* gas-phase dissociative ionization e⁻ + SnMe2Br → SnMeBr + CH3⁺ + 2 e⁻: B2GP-PLYP-D3(BJ)//ωB97X-D3(BJ) (remark: not checked against measurements) 0 K thermochemical threshold energy 11.06 eV
* amorphous 3:1:1 indium-gallium-zinc oxide, 11 non-hydroxyl O atoms (those within 4 Å of the defect) at interstitial H (charge -1; as a hydroxyl; nearest metals Ga at 2.4 Å, Zn at 2.7 Å, Ga at 2.8 Å, Zn at 2.8 Å and Zn at 3.0 Å): r²SCAN (remark: not checked against measurements; a learned potential made the glass; it may ionize in a larger cell; metals trap two of the electrons, and in HSE06 such forms are almost never as stable as charge +1; includes a lasting rearrangement of the glass; without the cell's charged background, about 0.2 eV higher per unit of positive charge) average initial-state O 1s core-level binding energy shift relative to the same atoms in the defect-free structure 0.01 eV